surface reaction AlHCl* → AlH* + Cl* over θ-CuAl₂(101) (Al/Cu termination) by optB88-vdW//rev-vdW-DF2 (remark: this method puts whole depositions too far uphill) → reaction energy (each species adsorbed separately) 0.17 eV